Within r2SCAN+D4, In4GaBP3As3 [Cm] (remark: doubtful: it includes the strain energy of another functional's geometry) is found to have a mixing enthalpy with respect to Cm In4Ga2P3As3 and Cm In4B2P3As3 of 5.574 meV/atom.